Calculated properties

GeH2(CH3)2 + Al(CH3)3 → GeH(CH3)3 + AlH(CH3)2 (gas-phase ligand exchange) by ωB97X-D3(BJ) => entropy of activation at 298 K and 1 bar (singlet pathway, from separated reactants) -182.0 J/(mol K), ZPE correction to the singlet barrier height measured from the isolated reactants 9.1 kJ/mol
gas-phase dissociative ionization e⁻ + ScH(OiPr)2 → ScH(OiPr) + OiPr⁺ (rearranged) + 2 e⁻ by PBE0-D3(BJ)//ωB97X-D3(BJ) (remark: not checked against measurements) => E_th (thermochemical, 0 K) 10.58 eV
thermal ALD of Ni2Al3 on Al-terminated Ni2Al3(10-11) from Ni(iPr-dad)2, then Al(CH3)3, then H2, doses: 10 Pa for 2 s then 100 Pa for 10 s then 100 Pa for 10 s, with 5 s purges, iPr-dad: 1,4-diisopropyl-1,4-diazabutadiene by a mean-field microkinetic model on RPBE//rev-vdW-DF2 (worse than guessing on published processes) (remark: this model missed its lab check; the precursor already loosens a ligand as it lands; the model has no sink for the precursor's carbon, so any that stays limits growth; saturation is unsure, as dense layers rebuild the surface; the cycles deposit an excess of the co-reactant's metal, with solid C favoured; the co-reactant alone keeps depositing its own metal) => net Al loading per cycle at T = 400 °C 27 atoms/nm², net Ni loading per cycle at T = 400 °C 0.00 atoms/nm²
a single Sb adatom on bare β-Si3N4(0001) by rev-vdW-DF2 (remark: not checked against measurements; the surface is metastable, as it has a lower form) => atomic adsorption energy with respect to the isolated atom (negative means binding) -3.134 eV
bare Cu(100), ordered monolayer of the amine C10H6F17N (R-NH2 → RNH2*, R = 1H,1H,2H,2H-perfluorodecyl), 2.63 molecules per nm², 1 per cell by r2SCAN+rVV10 on rev-vdW-DF2 geometries (remark: not checked against measurements) => SAM formation energy per molecule vs the unfunctionalized surface and gas-phase precursor (negative if exothermic) -1.82 eV, bare-substrate work function 4.67 eV
a shorted capacitor of wurtzite Al0.86Sc0.14N (0001) between Mo-ended MoN(0001) electrodes, 8 cation planes thick, ordered alloy with zigzag chains of the rarer cation, NiAs-type MoN strained to fit the film, abrupt single-domain model by TASK on r2SCAN+rVV10 geometries (remark: the same calculation in HSE06 missed its lab check) => electron Schottky barrier height with polarization pointing away from the interface 1.83 eV, electron barrier height for polarization directed toward the interface 2.45 eV, hole barrier height for polarization directed away from the interface 2.74 eV, hole barrier height for polarization directed toward the interface 2.11 eV
H3O⁺-assisted cleavage of the Si–N bond of SiH(OH)2-NHSiH3 (a Si3N4 model cluster) by H3PO4 in water, associative mechanism, 3 additional explicit waters, preformed etchant complex at 1 mol/L by LC-ωPBE-D3(BJ)/SMD//B3LYP-D4 (remark: this method missed its lab check) => ΔG_RC relative to isolated reactants (T = 25 °C) 17.2 kJ/mol, free energy of TS1 (Si–O formation with H transfer) relative to the isolated reactants at 25 °C 17.3 kJ/mol, relative Gibbs energy of the intermediate adduct (25 °C, separated reactants taken as zero) 0.7 kJ/mol, relative free energy of TS2 at 25 °C (Si-N cleavage, separated reactants taken as zero) 12.2 kJ/mol, G_rel of the product complex (25 °C, reference: infinitely separated reactants) -49.8 kJ/mol
amorphous Nb2O5, reaction Nb-O + HF → Nb-F + H-O of one molecule with one Nb-O bond, at one 1.83 Å bond picked as typical, with the attacked Nb bonded to 5 O, and the leaving O to 2 Nb at an angle of 136° to the bond by r2SCAN+rVV10 (remark: a learned potential made the glass; other bonds change too; the attacked bond doesn't fully break) => zero-point energy correction to the reaction energy (relative to the free gas and the empty glass) 0.11 eV
clean (0001) surface of hexagonal La2O3, N atom (bonded to 2 C, and to La of the surface) of intact adsorbed pyridine, adsorbed at an areal density of 0.83/nm² by r2SCAN ΔSCF on r2SCAN+rVV10 geometries (remark: not checked against measurements; a little less sure, as it converged slowly) => N 1s BE shift from N bonded to 2 C in gaseous pyridine -0.35 eV, final-state (screening) part of the N 1s shift (relative to N bonded to 2 C in gaseous pyridine) -1.46 eV
gas-phase reaction Mo(CH2CHCH2)4 + HCl → Mo(CH2CHCH2)3Cl + CH3CHCH2 by ωB97M-V//ωB97X-D3(BJ) (remark: this method missed its lab check on transition metals' reaction enthalpies) => ΔH of reaction at 298 K -65.5 kJ/mol, Gibbs free energy of reaction at 100 °C and 1 bar -95.0 kJ/mol, Gibbs free energy of reaction at 200 °C and 1 bar -102.3 kJ/mol, Gibbs free energy of reaction at 300 °C and 1 bar -109.3 kJ/mol, Gibbs free energy of reaction at 400 °C and 1 bar -116.2 kJ/mol
InSb [F-43m], in shear on (111) along [1-10], other stresses relaxed by r2SCAN => strain perpendicular to the slip plane at a shear strain of 1.4% 0.0 %, strain perpendicular to the slip plane at a shear strain of 3.5% 0.0 %, strain perpendicular to the slip plane at a shear strain of 7% 0.0 %, strain perpendicular to the slip plane at a shear strain of 10.5% 0.1 %, strain perpendicular to the slip plane at a shear strain of 14% 0.2 %, strain perpendicular to the slip plane at a shear strain of 17.5% 0.2 %
one Si atom on free-standing monolayer h-BN with a 21.8° tilt boundary of pentagons and heptagons, with B-B bonds, the relaxed defect's two sides differ, and one is called the upper, at the transition state for passing through by HSE06-D3(BJ) on r2SCAN+rVV10 geometries (remark: bonds of the sheet break open; the gap may be that of the cell's other boundary) => theoretical zone-center energy gap in a periodic sheet of 96 atoms 3.14 eV